Simulation summary

## α-HfNBr
r2SCAN+D4, averaged at 300 K results
⟨mh*⟩: 0.65 m0